Calculated properties

r²SCAN run on YCo2Zn10 (C2/m) finished: N(E) within ~0.4 eV of EF = 0.365 states/eV per atom, near-EF spin polarization = -1.35 %, largest atomic spin magnetic moment = 1.558 Bohr magnetons
rVV10 run on Hf5S5Se3Te2 (Cm), neutral Se-on-Te antisite (site 1 of 2), 30-atom cell finished: N(E) within ~0.4 eV of EF = 0.122 states/eV per atom
v2-sregTM run on La2Pd2PAsO2 (P4mm), neutral As antisite on the P site, simulation box of 32 atoms finished: N(E) within ~0.4 eV of EF = 0.402 states/eV per atom
rMS-RPBEl run on YbCu4Cd (F-43m), neutral Cu antisite on the Cd site, simulation box of 24 atoms finished: N(E) within ~0.4 eV of EF = 0.473 states/eV per atom
GGA-PBEsol run on ZrPdAg (P4/nmm), Mo at the Zr position, substituted fraction x = 1/8 finished: N(E) within ~0.4 eV of EF = 0.519 states/eV per atom
GGA-PBEsol run on La2Pd5Si2 (P4/mmm) finished: N(E) within ~0.4 eV of EF = 0.475 states/eV per atom
LDA run on ScRhCuSi2 (I-4m2), neutral Cu antisite on the Rh site, simulation box of 25 atoms finished: N(E) within ~0.4 eV of EF = 0.512 states/eV per atom
r²SCAN+rVV10+SOC run on UWC2 (Pnma) finished: N(E) within ~0.4 eV of EF = 0.908 states/eV per atom
r²SCAN run on MnPd14Ga (P4/mmm) finished: N(E) within ~0.4 eV of EF = 1.046 states/eV per atom, near-EF spin polarization = -11.81 %, largest atomic spin magnetic moment = 4.273 Bohr magnetons
GGA-PBEsol run on CdO (Fm-3m), Te substituting for Cd, 12.5% Te finished: N(E) within ~0.4 eV of EF = 0.120 states/eV per atom
GGA-PBEsol run on MAX-phase Mo2GaC, Ag at the Mo position, doped with 25% silver finished: N(E) within ~0.4 eV of EF = 0.567 states/eV per atom
LDA run on Ti2Pt2S3Se5 (Pm), neutral Pt vacancy defect (site 2 of 2), simulation box of 24 atoms finished: N(E) within ~0.4 eV of EF = 0.386 states/eV per atom
vdW-DF3-opt1 run on La2Pd4As3Te (P-4m2) finished: N(E) within ~0.4 eV of EF = 0.470 states/eV per atom
HSE run on Zr4GeP2 (P21/m), neutral Zr antisite on the Ge site, simulation box of 28 atoms finished: N(E) within ~0.4 eV of EF = 0.432 states/eV per atom
LDA run on Pb3Sn2HgTe6 (P-1) finished: N(E) within ~0.4 eV of EF = 0.263 states/eV per atom
r²SCAN run on CoPtSi (F-43m) finished: N(E) within ~0.4 eV of EF = 0.518 states/eV per atom
r²SCAN run on MnFeBr4 (R-3m) finished: N(E) within ~0.4 eV of EF = 0.375 states/eV per atom, near-EF spin polarization = -99.99 %, largest atomic spin magnetic moment = 4.598 Bohr magnetons
LDA run on K3TiNb2O9 (P-3m1), neutral Nb vacancy defect, simulation box of 30 atoms finished: N(E) within ~0.4 eV of EF = 0.396 states/eV per atom
HSE run on BaMg8Al4 (I4/mmm), Ca at the Mg position (10-fold site), substituted fraction x = 1/32 finished: N(E) within ~0.4 eV of EF = 0.348 states/eV per atom
r²SCAN+rVV10 run on Mn2VCo6Ge3 (Immm) finished: N(E) within ~0.4 eV of EF = 0.303 states/eV per atom, near-EF spin polarization = 92.03 %, largest atomic spin magnetic moment = 3.448 Bohr magnetons
WC run on Sc6Zn6Sn2Si (C2/m) finished: N(E) within ~0.4 eV of EF = 0.719 states/eV per atom
HSE run on CaFePN (P4/nmm) finished: N(E) within ~0.4 eV of EF = 0.222 states/eV per atom
r²SCAN run on TaNb4W5 (P4/mmm), neutral Nb antisite on the W site (site 2 of 3), simulation box of 40 atoms finished: N(E) within ~0.4 eV of EF = 0.749 states/eV per atom
optPBE-vdW run on TiPt4Ni3Si8 (Pm), Ru substituting for Pt (site 2 of 4), 1 in 8 finished: N(E) within ~0.4 eV of EF = 0.413 states/eV per atom
r²SCAN run on TiTaNb6 (Amm2), Zr at the Nb position (site 2 of 4), substituted fraction x = 1/24 finished: N(E) within ~0.4 eV of EF = 1.384 states/eV per atom
optB86b-vdW run on NbVMo8Si6 (C2), neutral Nb antisite on the Mo site, simulation box of 32 atoms finished: N(E) within ~0.4 eV of EF = 0.629 states/eV per atom
LDA run on PdAl2 (Fm-3m), Ru substituting for Al, 1 in 32 (remark: doubtful) finished: N(E) within ~0.4 eV of EF = 0.404 states/eV per atom
HSE run on ZrCu2Zn10 (P-1), Mg at the Zn position (10-fold site), substituted fraction x = 1/20 finished: N(E) within ~0.4 eV of EF = 0.245 states/eV per atom
r²SCAN+SOC run on RuNiAl12 (Amm2), neutral Al vacancy defect (next to 10 Al and 1 Ni), simulation box of 42 atoms finished: N(E) within ~0.4 eV of EF = 0.343 states/eV per atom
LDA run on L12 Ag3In, Li at the Ag position, substituted fraction x = 1/24 (remark: doubtful) finished: N(E) within ~0.4 eV of EF = 0.323 states/eV per atom
r²SCAN run on Mg2IrCuO6 (R3), neutral Mg vacancy defect (site 1 of 2), simulation box of 40 atoms finished: N(E) within ~0.4 eV of EF = 0.572 states/eV per atom
GGA-PBEsol run on Zn3Ga5 (R-3m), neutral Ga vacancy defect (next to 6 Ga), simulation box of 32 atoms finished: N(E) within ~0.4 eV of EF = 0.353 states/eV per atom